InAuS2 (#194), electron transport by r²SCAN+SOC => (S²σ/τ)_max at T = 300 K subject to abs(S) ≥ 100 μV/K 2.6 ×10¹⁰ W/(m K² s), (S²σ/τ)_max at T = 600 K subject to abs(S) ≥ 100 μV/K 21 ×10¹⁰ W/(m K² s)
zirconium(IV) molybdate (#164), holes by HSE06+SOC => highest power factor normalised by the relaxation time at 300 K 24 ×10¹⁰ W/(m K² s), highest power factor normalised by the relaxation time at 600 K 32 ×10¹⁰ W/(m K² s), highest power factor normalised by the relaxation time at 900 K 34 ×10¹⁰ W/(m K² s)
TaCu2RbTe4 (#40), electron transport by r²SCAN+SOC (remark: The undoped crystal's own electrons and holes change the coefficient by 10 μV/K or more up to 10¹⁸ per cm³ at 900 K, and the second set's often at heavier doping and lower temperature too. Those values hang on the gap, and on giving electrons and holes the same relaxation time. r2SCAN usually makes a gap too narrow. HSE06 gives these bands a gap of 1.70 eV) => highest power factor normalised by the relaxation time at 300 K 12 ×10¹⁰ W/(m K² s), highest power factor normalised by the relaxation time at 600 K 19 ×10¹⁰ W/(m K² s), highest power factor normalised by the relaxation time at 900 K 20 ×10¹⁰ W/(m K² s)
Cu2CaSi2 (#139), holes by r²SCAN+SOC (remark: The undoped crystal's own electrons and holes change the coefficient by 10 μV/K or more up to 10²¹ per cm³ at 300 K, up to 10²¹ at 600 K and up to 10²¹ at 900 K, and the second set's often at heavier doping and lower temperature too. Those values hang on the overlap, and on giving electrons and holes the same relaxation time. r2SCAN can close a real gap) => highest power factor normalised by the relaxation time at 300 K 0.14 ×10¹⁰ W/(m K² s), highest power factor normalised by the relaxation time at 600 K 0.53 ×10¹⁰ W/(m K² s), highest power factor normalised by the relaxation time at 900 K 1.1 ×10¹⁰ W/(m K² s)
PbBa (#63), electron transport by r²SCAN+SOC (remark: The undoped crystal's own electrons and holes change the coefficient by 10 μV/K or more up to 10²¹ per cm³ at 300 K, up to 10²¹ at 600 K and up to 10²¹ at 900 K, and the second set's often at heavier doping and lower temperature too. Those values hang on the overlap, and on giving electrons and holes the same relaxation time. r2SCAN can close a real gap. HSE06 gives these bands no gap) => highest power factor normalised by the relaxation time at 300 K 0.97 ×10¹⁰ W/(m K² s), highest power factor normalised by the relaxation time at 600 K 5.7 ×10¹⁰ W/(m K² s), highest power factor normalised by the relaxation time at 900 K 11 ×10¹⁰ W/(m K² s)
Sr2As6O11 (#1), electron transport by r²SCAN+SOC => highest power factor normalised by the relaxation time at 300 K 7.6 ×10¹⁰ W/(m K² s), highest power factor normalised by the relaxation time at 600 K 12 ×10¹⁰ W/(m K² s), highest power factor normalised by the relaxation time at 900 K 13 ×10¹⁰ W/(m K² s)
CdAg2SiTe4 (#121), holes by HSE06+SOC => highest power factor normalised by the relaxation time at 300 K 8.2 ×10¹⁰ W/(m K² s), highest power factor normalised by the relaxation time at 600 K 25 ×10¹⁰ W/(m K² s), highest power factor normalised by the relaxation time at 900 K 43 ×10¹⁰ W/(m K² s)
elpasolite ScNaK2F6, electron transport by r²SCAN+SOC (remark: The electrons are so heavy that they may hop rather than move in bands, which the calculation assumes) => highest power factor normalised by the relaxation time at 300 K 10 ×10¹⁰ W/(m K² s), highest power factor normalised by the relaxation time at 600 K 8.1 ×10¹⁰ W/(m K² s), highest power factor normalised by the relaxation time at 900 K 7.3 ×10¹⁰ W/(m K² s)